Simulation summary

[HSE06] TlHgO (space group C2/m): calculated band gap = 1.0 eV
[HSE06] LiI (space group Fm-3m): calculated band gap = 5.3 eV; vs measured: band gap 6.1 eV (NaCl structure)